{"formula": "three-reactant thermal ALD of iridium on the Ir(111) facet, with an Ir(CH2CHCH2)(CO)3 dose, then an O2 dose, then a NH3 dose", "case": "doses: 10 Pa for 2 s then 100 Pa for 10 s then 100 Pa for 10 s, with 5 s purges", "xc": "a mean-field microkinetic model on r2SCAN+rVV10//rev-vdW-DF2 (worse than guessing on published processes)", "remark": "this model missed its lab check; the model has no sink for the precursor's carbon, so any that stays limits growth; self-limited growth; growth that counts as self-limited may still rise with the dose", "net Ir atom uptake per ALD cycle at 300 °C [atoms/nm²]": 8.2}
{"formula": "thermal ALD of IrSi on Si-terminated IrSi(011) (axes b < a < c) from Ir(acac)3, then Si3H8", "case": "doses: 10 Pa for 2 s then 100 Pa for 10 s, with 5 s purges, acac: acetylacetonate", "xc": "a mean-field microkinetic model on optB88-vdW//rev-vdW-DF2 (worse than guessing on published processes)", "remark": "this model missed its lab check; growth from the precursor alone may be false; the model has no sink for the precursor's carbon, so any that stays limits growth; no growth of IrSi, with solid SiO2 favoured; that may be false, as this functional puts deposition too far uphill", "net Ir atom uptake per ALD cycle at 100 °C [atoms/nm²]": 0.00, "net Si atom uptake per ALD cycle at 100 °C [atoms/nm²]": 0.00}